monoclinic Ag2MnO2(PO4) (C2/m, #12)
functional: r2SCAN+U
Vzz at the Ag nucleus: -5.90 ×10²¹ V/m²
EFG asymmetry parameter η at the Ag site: 0.80
Vzz at the Mn nucleus: 6.88 ×10²¹ V/m²
EFG asymmetry parameter η at the Mn site: 0.85
magnitude of CQ(Mn): 54.9 MHz
highest nuclear quadrupole resonance frequency of manganese: 14.9 MHz

rhombohedral cesium thallium scandium bromide (Cs2TlScBr6) (R-3, #148)
functional: r2SCAN+rVV10 shifted to the HSE06 gap
no(589 nm): 1.94
refractive index n in the crystallographic c direction at λ = 589 nm: 1.91

trigonal thallium palladium selenide (TlPd2Se3) (P-3m1, #164)
functional: r²SCAN
shear modulus G: 15.6 GPa
E: 40.1 GPa
Poisson ratio (ν): 0.28
ρ: 7.66 g/cm3
bulk modulus: 24.9 GPa
A^U: 2.6

orthorhombic SrSiN2 (Pna21, #33)
functional: r2SCAN shifted to the HSE06 gap
direct absorption onset at α = 1 μm⁻¹: 4.63 eV
computed absorption onset relative to the band gap: 0.30 eV
direct absorption onset at α = 10 μm⁻¹: 4.88 eV
α_direct at λ = 589 nm: 0.00 per μm
photovoltaic efficiency limit of a 0.5 μm film from direct optical transitions: 0.0 %

tetragonal Ni2Rh9Cu intermetallic (P4/mmm, #123)
functional: r²SCAN
avg. Bader charge (Ni): 0.29 e
avg. Bader charge (Rh): -0.09 e
avg. Bader charge (Cu): 0.25 e

monoclinic DyTiO3Cl (C2/m, #12)
functional: r2SCAN shifted to the HSE06 gap
long-wavelength limit of the optical refractive index n∞: 2.02
optical permittivity ε_opt: 4.07
refractive index at 589 nm: 2.06
long-wavelength birefringence: 0.052
birefringence Δn at 589 nm: 0.059
Abbe number Vd: 32

Nb2MoIn (P4/mmm)
functional: r²SCAN
occupation n_5p per In atom: 2.3
barycentre of the filled part of the In 5p band referenced to the Fermi energy: -3.05 eV

Ti2Ta4Nb (P-1)
functional: r²SCAN
bandgap calculated with spin–orbit coupling (SOC): 0.00 eV

orthorhombic ZrV6Ga6 intermetallic (Immm, #71)
functional: r²SCAN
worst-axis resistivity scaling figure of merit ρ0 × λ: 30.2 ×10⁻¹⁶ Ω m²
current spin polarisation P: -4 %

tetragonal europium osmium phosphide (EuOs2P2) (I4/mmm, #139)
functional: r²SCAN
Bader volume averaged over Eu sites: 18.8 Å^3
Bader volume averaged over Os sites: 18.0 Å^3
Bader volume averaged over P sites: 16.7 Å^3

Ca(BC4N4)2·3H2O (P-1)
functional: r2SCAN+rVV10
electron band mass: 14.00 m_e

monoclinic ordered Sc3AsSe1.5S0.5 (C2/m, #12)
functional: r²SCAN
worst-axis resistivity scaling figure of merit ρ0 × λ: 27.3 ×10⁻¹⁶ Ω m²

tetragonal CrGeVO6 (P42nm, #102)
functional: r2SCAN + spin-orbit coupling
orbital moment per Cr atom (M ∥ c): -0.026 μB
orbital moment per V atom (M ∥ c): 0.000 μB
μ_orb of Cr (spins ∥ a): -0.026 μB
μ_orb of V (spins ∥ a): -0.002 μB

CsRb2Hg2Br7 (I4/mmm)
functional: HSE
computed lowest direct bandgap: 1.88 eV
bandgap calculated with spin–orbit coupling (SOC): 0.73 eV
computed Eg^dir (with SOC): 1.70 eV

orthorhombic scandium vanadium silicide (ScV4Si3) (Amm2, #38)
functional: r²SCAN
C44: 82.6 GPa
C55: 103 GPa
C66: 65.0 GPa

Ta2Pd3Se8 (Pbam)
functional: r2SCAN + spin-orbit coupling
valence-band spin-splitting energy: 0.00 meV
linear spin-splitting coefficient for holes: 0.00 eV Å
spin-orbit-induced spin splitting in the conduction band: 0.00 meV
coefficient α of the linear-in-k spin splitting in the conduction band: 0.00 eV Å